crystal; space group; method; first-step mass loss due to Mg release [%]
orthorhombic magnesium rhodium germanide (MgRhGe2); Cmcm; r²SCAN; 8.9
rhombohedral magnesium rhodium silicide (Mg2Rh3Si); R-3m; r²SCAN; 8.6
Mg4PdPt; I422; r²SCAN; 6.1